Crystal	System	Theory	Remark	Result
the reaction CHCCHC* → CCHC* + CH* on Ir(111)	-	rev-vdW-DF2	a much lower path may exist	dTS(C–C) of the breaking bond 2.36 Å; imaginary frequency of the transition state (magnitude, rigid slab) 211 cm^-1; net Bader charge on the adsorbate in the activated complex -0.85 e; ZPE(TS) − ZPE(reactant state) -0.06 eV
AlEt3 adsorbed on TiN(111), with a full layer of O in the places of the next N, and H on one O in three	molecular adsorption, coverage 1.08 nm⁻²	vdW-DF2	not checked against measurements; an idealized termination; counts from the monomer, though the vapour can be largely dimers	adsorption energy, negative when adsorption is favourable -1.23 eV
amorphous In-Ga-Zn oxide (In:Ga:Zn = 4:1:1)	In atom (bonded to 6 O; to 5 O without the defect; 2.34 Å from the defect) at interstitial H (charge -1; as a hydroxyl; nearest metals In at 2.3 Å, Zn at 2.4 Å, In at 2.5 Å, Zn at 2.5 Å and In at 2.7 Å)	HSE06 on r²SCAN geometries	such values missed their lab check, which had only other elements; a learned potential made the glass; it may ionize in a larger cell; metals trap two of the electrons, and in HSE06 such forms are almost never as stable as charge +1; the sign means little, as η is near 1	indium-115 quadrupolar coupling C_Q -257 MHz
non-crystalline InGaZnO4 formed by cooling at 3 kelvin per picosecond	O atom (bonded to 1 In, 2 Ga and 1 Zn; 2.76 Å from the defect) at an O vacancy holding two H (charge 0; as two H on metals; the missing O was bonded to 3 In and 1 Zn; nearest metals Zn at 1.9 Å, In at 2.2 Å, In at 2.2 Å, In at 2.3 Å and Ga at 3.1 Å)	HSE06 on r²SCAN geometries	such values missed their lab check; a learned potential made the glass	¹⁷O quadrupolar coupling constant C_Q -2.21 MHz